DFT results

When the reaction HfH(cyclo[CCHCHCHCH])(Cp)* → HfH(Cp)* + cyclo[CCHCHCHCH]* on Hf/N-terminated HfN(100) is calculated with rev-vdW-DF2 (remark: this method puts whole depositions too far uphill), the reaction energy at infinite separation of the adsorbed species is 1.10 eV.
When a surface Zr atom (bonded to 8 O; 1.9 Å below the adsorbate-free surface's top heavy atom) beside intact adsorbed BF3 on hydroxylated monoclinic ZrO2(-111), with 4.5 bridging OH per nm² (coverage 0.75 per nm²) is calculated with HSE06 ΔSCF on r²SCAN+rVV10 geometries (remark: its lab check passed, but had no case like this; its calibration, in a metal, may not carry over; a bond of the surface opens; less sure for a transition metal in a compound), the BE(Zr 3d5/2) relative to E_vac of the surface prior to adsorption (single-line experimental calibration) is 186.38 eV.